Q: What does r2SCAN give for WSTe (space group Pm, No. 6) (uniaxial [010] strain of -3%, laterally clamped)?
A: The D(E) averaged from about 0.4 eV below to about 0.4 eV above E_F is 0.259 states/eV per atom.

Task: estimate the PBE+D3(BJ) result for MoTe2 (space group P21/m) (+3% biaxial strain in the (001) plane).
Answer: D(E) averaged from about 0.4 eV below to about 0.4 eV above E_F 0.399 states/eV per atom, strain energy 20.18 meV/atom and average in-plane stress (σ_xx + σ_yy)/2 (tensile > 0) 4.448 GPa

Task: estimate the PBEsol result for HfTaNbC3 (space group P-3m1) (P-3m1 order with 0% unlike pairs).
Answer: D(E) averaged from about 0.4 eV below to about 0.4 eV above E_F 0.278 states/eV per atom

Q: What does LDA give for CoNi4Si10 (cobalt nickel silicide) (space group R-3m, No. 166) ((0001) in-plane biaxial strain of -1.2%)?
A: The D(E) averaged from about 0.4 eV below to about 0.4 eV above E_F is 0.221 states/eV per atom, the strain energy is 4.166 meV/atom and the average in-plane stress (σ_xx + σ_yy)/2 (tensile > 0) is -4.362 GPa.

Task: estimate the LDA result for Au6AsPO8 (space group P23, No. 195) (remark: doubtful).
Answer: D(E) averaged from about 0.4 eV below to about 0.4 eV above E_F 0.318 states/eV per atom

Q: What does PBE give for VMn3O8 (vanadium manganese oxide) (space group Pmmm, No. 47) (+1.5% equibiaxial strain in (010), other strain components zero) (remark: doubtful)?
A: The D(E) averaged from about 0.4 eV below to about 0.4 eV above E_F is 0.252 states/eV per atom, the spin polarization near the Fermi level is 36.08 %, the largest local spin magnetic moment μ_spin is 2.475 μ_B, the strain energy is 7.054 meV/atom and the average in-plane stress (σ_xx + σ_yy)/2 (tensile > 0) is 7.731 GPa.

Task: estimate the LDA result for NbReS2Te2 (space group Pmn21) (+2.4% biaxial strain in the (001) plane).
Answer: D(E) averaged from about 0.4 eV below to about 0.4 eV above E_F 0.472 states/eV per atom, strain energy 12.79 meV/atom and average in-plane stress (σ_xx + σ_yy)/2 (tensile > 0) 4.079 GPa

Task: estimate the LDA (VWN) result for MnTe2 (manganese telluride) (space group Pa-3, No. 205).
Answer: D(E) averaged from about 0.4 eV below to about 0.4 eV above E_F 0.920 states/eV per atom, spin polarization near the Fermi level -37.23 % and largest local spin magnetic moment μ_spin 3.135 μ_B
Experimentally, it has an ordered moment of 5 μB (cubic, for Mn, 4.2 K).

Task: estimate the LAK result for MnFe2Ni9 intermetallic (space group Cmmm, No. 65).
Answer: D(E) averaged from about 0.4 eV below to about 0.4 eV above E_F 0.413 states/eV per atom, spin polarization near the Fermi level -37.57 % and largest local spin magnetic moment μ_spin 3.625 μ_B

Task: estimate the AM05 result for ZrCo6Ge3Si3 (space group P-6m2) (-0.8% uniaxial strain along [1-100]).
Answer: D(E) averaged from about 0.4 eV below to about 0.4 eV above E_F 0.697 states/eV per atom

Q: What does PBE give for ZrTiN2 (zirconium titanium nitride) (space group C2/m, No. 12)?
A: The D(E) averaged from about 0.4 eV below to about 0.4 eV above E_F is 0.402 states/eV per atom.

Q: What does r2SCAN give for CoPt2Ni3Si6 (cobalt platinum nickel silicide) (space group P4mm, No. 99) ((001) in-plane biaxial strain of +0.5%)?
A: The D(E) averaged from about 0.4 eV below to about 0.4 eV above E_F is 0.251 states/eV per atom.